Computed values

Crystal; Symmetry; System; Method; Density of electronic states g(E) within roughly 0.2 eV on either side of the Fermi level [states/eV per atom]; max. atomic spin moment ms [Bohr magnetons]
YMnNiGe2; I-4m2; (100) surface, 6.0 Å film; DFT (PBEsol); 0.818; 3.258